Simulation summary

[AM05] BaSr2Nb3O9 (space group P-3m1, No. 164): formation energy = -3.0 eV/atom
[SevenNet-0+D3(BJ) (machine-learned potential)] SrZrO2I2 (space group P4mm, No. 99): formation energy = -2.6 eV/atom